First-principles data

With HSE, we obtain for La2MgPdO6 (P21/c) a formation energy of -2.52 eV per atom.

With r²SCAN+U, we obtain for triplite-type Co2(PO4)F (C2/c) a maximum local magnetic moment of 2.63 μ_B, a magnetization of 0.00 T and a magnetic energy difference ΔE = E_other − E_FM (lowest-energy other order) of -5 meV per magnetic atom.

With r²SCAN, we obtain for Zr31MoN32 (Pm-3m) an elastic shear modulus of 158 GPa and a modulus of elasticity in tension of 396 GPa.

With r²SCAN, we obtain for CaRu2B2O (I4/mmm) a formation energy of -0.95 eV per atom.

Calculations on TaNb6Ga (Pm-3) with r²SCAN yield an elastic shear modulus of 71 GPa and a modulus of elasticity in tension of 187 GPa.

Calculations on Zr_Nb in Li4TaNb3O12 (R3) with the study of a defect (r²SCAN, along one configuration coordinate) yield a Huang-Rhys factor of the defect of 23.9 and an acceptor emission bandwidth at RT of 0.734 eV.

Calculations on CuZn2InS4 (I-4) with r²SCAN yield a volume per atom of 20.4 Å3/atom.

Calculations on Ba2PbO3 (P-1) (ion: Li, by: interstitial, directions: 1) with r²SCAN (on a learned potential's structures, which DFT didn't relax again where its forces were small, with any size correction from that potential's own relaxations) yield an interstitial Li migration barrier along the lowest-energy path of 0.824 eV.

With r²SCAN, we obtain for GdWGe (P4/nmm) a formation energy of -0.41 eV per atom.

With the study of a defect (r²SCAN+rVV10, against HSE06's band edges, with one trapped carrier's self-interaction removed), we obtain for Dy_Cs in CsDy5S8 (C2/m) a defect formation energy at mid-gap under the most favorable growth conditions of 0.35 eV.

With r²SCAN, we obtain for Ta4Nb4Ru (I4/mmm) a formation energy of -0.17 eV per atom.

With r²SCAN, we obtain for Ti8W2Ir (C2/m) a formation energy of -0.22 eV per atom.

With r²SCANh, we obtain for Zr3Al2N (P4132) (remark: the magnetic order is undecided) a maximum local magnetic moment of 0.08 μ_B and a magnetization of 0.07 T.

With r²SCAN, we obtain for In as a dilute alloying solute in Ag24InSn7 (Imm2) a dissolution energy of the dopant of -0.28 eV, a dopant solution enthalpy ΔH_sol at the solid solubility limit of -0.03 eV, a volume change per dopant atom of -2.1 Å³ and an E_b (solute–vacancy) of -0.03 eV.

Calculations on a Zn8In7Al8SbO32(021) slab (C2/m) with r²SCAN yield a γ_surf of 1.07 J m⁻².

With r²SCAN+rVV10, we obtain for a Cs2ZrO3(010) slab (Cmcm) an ionisation energy I at the semilocal level of 4.10 eV and a χ (semilocal DFT) of -0.31 eV.